First-principles data

1. amorphous Ga-Zn oxide (Ga:Zn = 1:1), Ga atom (bonded to 4 O; 3.97 Å from the defect) at interstitial H (charge +1; as a hydroxyl; nearest metals Ga at 2.4 Å, Zn at 2.6 Å, Zn at 2.6 Å, Ga at 2.6 Å and Zn at 2.7 Å): LAK on r2SCAN geometries (remark: such values missed their lab check; a learned potential made the glass) ⁷¹Ga quadrupole coupling C_Q (eQV_zz/h) -6.0 MHz